First-principles data

θ-Al2O3 [C2/m], F on O's site, charge 0, spin 1/2, on the O site with 3 Al at a mean 1.79 Å, about Cs symmetry, nucleus: Al with 1 F at 1.81 Å and 5 O at 1.82 to 2.00 Å, 3.51 Å from the atom with the most spin by r2SCAN on HSE06 geometries (remark: this charge is never the stable one; the isotropic part lacks core polarization) → isotropic ²⁷Al hyperfine coupling a 42.9 MHz, axial ²⁷Al hyperfine coupling b (A∥ = a + 2b) 2.33 MHz